Formula; System; Method; Average cobalt–carbon bond length [Å]; Mean bridged Co-Co distance [Å]; Shortest nonbonded H...H distance between molecules [Å]; Shortest intermolecular d(C···H) [Å]; Shortest intermolecular d(O···C) [Å]; Shortest intermolecular d(Co···O) [Å]
solid Co2(C11H28Si4)(CO)6 (C11H28Si4 has SMILES C#C[Si]([Si](C)(C)C)([Si](C)(C)C)[Si](C)(C)C); molecular crystal, space group Pbca, Z = 8; rev-vdW-DF2; 1.863; 2.457; 2.22; 2.81; 3.17; 4.09